First-principles data

Ta3NbO10 [Amm2], neutral Ta vacancy (site 1 of 3), 28-atom cell
functional: DFT-PBEsol
remark: doubtful
largest single-site spin moment (m<sub>max</sub>): 0.941 μB

karrooite (Ti<sub>2</sub>MgO<sub>5</sub>), (001)-oriented surface, 15.2 Å thick
functional: DFT-PBE
surface energy σ: 1.06 J m-2

orthorhombic ordered Zr<sub>0.25</sub>Hf<sub>0.75</sub>O<sub>2</sub> [Pmmm, no. 47], V<sub>O</sub> (q = 0) center (site 4 of 4), 24-atom simulation cell, with respect to the elemental phases
functional: DFT-PBEsol
remark: doubtful
E<sub>f</sub>: 7.08 eV

MgO [Fm-3m], (001) surface, 6.3 Å film
functional: vdW-DF-cx
E<sub>vac</sub> − E<sub>VBM</sub>: 5.07 eV
experiment: MgO (Fm-3m): ionisation energy 6.7 eV (MIES)

AgCuSn, (001) film, about 13 Å thick
functional: DFT-PBEsol
WF: 4.43 eV

tetragonal Pd<sub>3</sub>Na [I4/mmm, no. 139], Au<sub>Pd</sub> center (site 1 of 2), 1-in-24 replacement
functional: DFT-PBEsol
remark: doubtful
density of states within about 0.4 eV of the Fermi energy: 0.871 states/eV per atom

trigonal CuCo<sub>2</sub> [P-3m1, no. 164]
functional: DFT-PBEsol
C11: 368.6 GPa
C12: 140.1 GPa
C13: 103.2 GPa
C33: 365.4 GPa
C44: 74.29 GPa
Poisson's ratio (Voigt–Reuss–Hill average): 0.298

trigonal GaInSeTe [P3m1, no. 156], 2D form, 1-layer slab
functional: PBE+D3(BJ)
remark: doubtful
electron affinity: 3.68 eV

tetragonal Si<sub>3</sub>C [P-4m2, no. 115], Ga<sub>Si</sub> center (next to 2 C), 1-in-24 doping, with +1.2% equibiaxial strain parallel to (001)
functional: DFT-PBEsol
density of states within about 0.4 eV of the Fermi energy: 0.177 states/eV per atom

TiGeO4 [Cmmm], (010) surface, 6.5 Å film
functional: DFT-r2SCAN
mean NN distance: 1.845 Å
height difference between the highest and lowest nuclei in the film: 5.944 Å
smallest interatomic separation: 1.786 Å

TaWSi4 [C2/m], (100) surface, 12.0 Å film
functional: DFT-r2SCAN
WF: 4.33 eV

orthorhombic Ga<sub>2</sub>In<sub>3</sub>P<sub>3</sub>As<sub>2</sub>(100) slab [Imm2, no. 44], 8.3 Å thick
functional: PET-OMAD-S (machine-learned potential)
surface energy σ: 0.64 J m-2

NaTl-type ZnLi, Ga<sub>Zn</sub> center, 1-in-16 replacement
functional: DFT-PBEsol
remark: doubtful: it includes the strain energy of another functional's geometry
substitution energy: -0.40 eV

monoclinic ordered Al<sub>0.75</sub>In<sub>0.25</sub>N(010) slab [Cm, no. 8], 6.4 Å thick
functional: vdW-DF-cx
remark: doubtful: it includes the strain energy of another functional's geometry
surface energy σ: 2.23 J m-2

orthorhombic Cd<sub>4</sub>MgSSe<sub>4</sub>(100) slab [Imm2, no. 44], 4.3 Å thick
functional: DFT-PBEsol
computed lowest direct bandgap: 2.010 eV

CuGaGe2O6 [R3], neutral Cu vacancy, 40-atom cell
functional: DFT (LDA)
mean outward NN displacement Δr around the defect: 0.020 Å
maximum host-atom displacement: 0.177 Å

trigonal ordered W<sub>0.75</sub>Mo<sub>0.25</sub>B<sub>2</sub> [P3m1, no. 156]
functional: DFT-PBEsol
lattice constant a: 3.004 Å
unit cell dimension c: 13.92 Å

rhombohedral ordered CdS<sub>0.5</sub>Se<sub>0.5</sub>(11-20) slab [R3m, no. 160], 6.3 Å thick
functional: HSE06@PBE
electron affinity: 3.85 eV

Co2FeAl [P4/mmm], Ge substituting for Al, 12.5% Ge
functional: RPBE
density of states within about 0.4 eV of the Fermi energy: 0.409 states/eV per atom
spin polarization near the Fermi level: -2.76 %
cell spin magnetic moment: 41.31 μB
largest single-site spin moment (m<sub>max</sub>): 2.886 μB

Li2AgSn [Fm-3m], Pb substituting for Sn, 1 in 8
functional: DFT (LDA)
lattice constant a: 6.329 Å
average distance from the dopant site to its 8 nearest neighbors: 2.764 Å
atomic volume change ΔΩ/Ω<sub>0</sub>: 0.775 %

monoclinic W<sub>3</sub>NbSe<sub>2</sub>S<sub>6</sub> [Pm, no. 6]
functional: r2SCAN+D3(BJ)
average distance between Se and its 3 nearest neighbours: 2.628 Å
average distance between S and its 3 nearest neighbours: 2.431 Å

rutile CrO2 [P42/mnm], (100) surface, 4.4 Å film
functional: DFT-PBE
density of states within about 0.2 eV of the Fermi energy: 0.328 states/eV per atom
spin polarization near the Fermi level: 100 %
largest single-site spin moment (m<sub>max</sub>): 2.067 μB

rhombohedral SnGeSeTe [R3m, no. 160], Sn<sub>Ge</sub> (q = 0) center, simulation box of 28 atoms
functional: HSE06@PBE
remark: doubtful: the step to a band edge, which was taken from another method's bands, may not hold here
computed electronic gap between occupied and empty levels: 0.067 eV

rhombohedral TiWC<sub>2</sub> [R-3m, no. 166]
functional: DFT (LDA)
volume: 9.8 Å³ per atom